compound	symmetry	system	functional	remark	result
Au₅Ni₄	C2/m	treated as non-magnetic	r²SCAN	doubtful	near-Fermi-level density of states (DOS, window half-width ≈ 0.4 eV) 1.501 states/eV per atom
Sc₃FeO₆	R3̄	-	LDA	not the ground state	largest on-site spin moment 4.124 Bohr magnetons
Ti₄VN₄	I4/m	-	GGA-PBEsol	-	ΔE_f -1.72 eV per atom
Ba₂Nb₅O₉	P4/mmm	(100) biaxial strain, ε = +0.75%	PBEsol+DMFT	-	theoretical E_gap 0.00 eV
Hg4S3Se	P-4m2	-	GGA-PBEsol	-	volume per atom 26.4 A^3/atom
Fe₅Pt₄Ni	P4/mmm	uniaxially strained by +0.75% along [001]	HSE12s	-	near-Fermi-level density of states (DOS, window half-width ≈ 0.2 eV) 0.400 states/eV per atom; spin polarisation in the vicinity of the Fermi level -47.10 %; largest on-site spin moment 3.551 Bohr magnetons
HfZrNi2Au	Cmmm	-1% biaxial strain in the (001) plane	GGA-PBEsol	-	volume per atom 15.6 A^3/atom
Pb₄H₆Cl₁₀Si₄	P1̄	-	rVV10	-	lowest Γ-point phonon frequency excluding acoustic modes (imaginary reported as negative) 21.16 cm⁻¹
pyrochlore Bi₂Ir₂O₇	-	uniaxially strained by +1.6% along [111]	r²SCAN	-	volume per atom 12.7 A^3/atom
UCdO4	Cmmm	-	HSE06	-	theoretical E_gap 3.86 eV
ScAlTe₃	Cmc2₁	-	r²SCAN+rVV10	-	conduction-band effective mass 0.58 mₑ
PF3	Ama2	-	HSE06+D3	doubtful: two programs disagree under rev-vdW-DF2	volume per atom 18.2 A^3/atom